Crystal  Theory  Remark  Migration barrier of the pair of substitutional Cl and a vacancy on Ru sites (along [1-100]) [eV]  Migration barrier of the pair of substitutional Cl and a vacancy on Ru sites (along [11-2-6]) [eV]  Migration barrier of the Cl interstitial or interstitialcy (along [1-100]) [eV]  Migration barrier of the Cl interstitial or interstitialcy (along [11-2-6]) [eV]
Cl diffusion along the (112̄1)[11̄00] symmetric tilt grain boundary in hcp Ru  DFT (PBEsol)  the same calculation in r2SCAN missed its lab check  2.22  2.32  0.83  0.95